Calculated properties

| crystal | space group | case | method | remark | result | measured |
|---|---|---|---|---|---|---|
| tetragonal La<sub>2</sub>RuAlO<sub>6</sub> | I4/m | under biaxial strain of +1% in the (001) plane | SevenNet-0 (machine-learned potential) | - | mean atomic volume 12.1 A^3/atom | - |
| ScNbTe3 | R-3 | - | DFT (PBE) | - | mean atomic volume 27.4 A^3/atom | - |
| monoclinic PtPd<sub>2</sub>NiSi<sub>4</sub> | Pm | (100) plane strained biaxially by +2.4%, remaining dimensions unchanged | DFT (PBE) | doubtful | strain-induced change in total energy 17.64 meV/atom | - |
| 1T-palladium ditelluride | - | under biaxial strain of +1.2% in the (0001) plane | DFT (PBEsol) | - | a-axis length 4.087 Å; c lattice constant 5.002 Å; mass per unit volume 8.298 g cm⁻³; average nearest-neighbor distance ⟨d<sub>NN</sub>⟩ 2.708 Å; shortest Pd–X distance (X in the first shell) 2.708 Å; longest Pd bond length in the first coordination shell 2.708 Å | unstrained PdTe2 (Cd(OH)2 type, P-3m1): a = 4.037, c = 5.126 Å (293 K, X-ray powder diffraction); unstrained PdTe2 (CdI2 type, P-3m1): density = 8.29 g/cm³ (polycrystal) |
| trigonal Os<sub>2</sub>Se<sub>3</sub>Te | P3m1 | - | PBE+D3(BJ) | - | mean atomic volume 21.1 A^3/atom | - |
| hexagonal MoSeTe | P-6m2 | under biaxial strain of +2.4% in the (0001) plane | rev-vdW-DF2 | - | mean atomic volume 23.6 A^3/atom | - |
| MnCo3 | Pmmm | - | DFT (PBEsol) | doubtful | mean atomic volume 10.2 A^3/atom | - |
| tetragonal Ag<sub>2</sub>IBr | P4/mmm | - | HSE06@PBE | - | theoretical band gap 1.60 eV | - |